Formula; System; Functional; Remark; Result
the aqueous reaction H3PO4 + Sn(OH)3(OSnF(OH)2) → SnF(OH)2(OP(O)(OH)2) + Sn(OH)4; undissociated molecules at 1 mol/L in pure water, no explicit solvent; ωB97M-V/SMD//B3LYP-D4; checked against only a few measurements; "G(products) − G(reactants) at 25 °C -6.0 kJ/mol; electronic reaction energy -0.3 kJ/mol"
reaction CH3C(O)OOH + SiF3(Si(GeH3)2(SiH3)) ⟶ CH3COOH + SiF3(OSi(GeH3)2(SiH3)) (aqueous); undissociated molecules at 1 mol/L in pure water, no explicit solvent; PBE0-D3(BJ)/SMD//B3LYP-D4; checked against only a few measurements; G(products) − G(reactants) at 25 °C -477.7 kJ/mol